Ti6O in P-31m, -3.6% biaxial strain in the (11-20) plane, other dimensions held
functional: GGA-PBEsol
DOS near EF (about ±0.2 eV): 0.706 states/eV per atom
energy difference ΔE with respect to the unstrained lattice: 43.32 meV atom⁻¹
mean biaxial stress (tension positive): -14.09 GPa

InPt4La in No. 65
functional: WC
DOS near EF (about ±0.2 eV): 0.398 states/eV per atom

gamma-titanium monoaluminide
functional: LDA (VWN)
DOS near EF (about ±0.2 eV): 0.939 states/eV per atom
⟨vF⟩: 3.587 10⁵ m/s

monoclinic tungsten diphosphide
functional: HSE
DOS near EF (about ±0.2 eV): 0.178 states/eV per atom

Al3Au2IrHf3 in No. 189, P = 12 GPa
functional: LDA+SOC
DOS near EF (about ±0.2 eV): 0.505 states/eV per atom

CuZrGe in No. 129
functional: LDA
DOS near EF (about ±0.2 eV): 0.405 states/eV per atom

L12 Pt3Hf
functional: vdW-DF-cx
DOS near EF (about ±0.2 eV): 0.074 states/eV per atom
polycrystalline shear modulus in the Voigt-Reuss-Hill approximation: 121.3 GPa
Hill Young's modulus EH: 313.8 GPa
elastic constant C11: 378.8 GPa
elastic constant C12: 190.1 GPa
elastic constant C44: 143.5 GPa

Pd2Ir in No. 139
functional: WC
DOS near EF (about ±0.2 eV): 1.742 states/eV per atom
⟨vF⟩: 3.218 10⁵ m/s

V3Te2Se4 in No. 8, ε_[010] = -1%, uniaxial
functional: optB88-vdW
DOS near EF (about ±0.2 eV): 0.567 states/eV per atom

Sr2NiI in P21/m, on the lattice of Sr2PtI
functional: r²SCAN
DOS near EF (about ±0.2 eV): 0.507 states/eV per atom

Cu2W3Ta in No. 65
functional: r²SCAN+rVV10
DOS near EF (about ±0.2 eV): 0.652 states/eV per atom

RhCo5 in P-62m
functional: GGA-PBEsol
DOS near EF (about ±0.2 eV): 1.012 states/eV per atom
DOS spin polarization near EF: -33.75 %
highest spin magnetic moment among all atomic sites: 1.698 Bohr magnetons
magnetocrystalline anisotropy energy E_MCA (positive favors an easy axis): 0.030 meV atom⁻¹
MAE density (easy axis if positive): 0.431 MJ/m³
element-resolved orbital moment for the most magnetic element: 0.077 Bohr magnetons